Computed values

Calculations on Mo3Re (R-3m) with derived from r2SCAN and from Eliashberg theory (on PBEsol's linear response) yield a thermodynamic critical field at 0 K of 210 mT.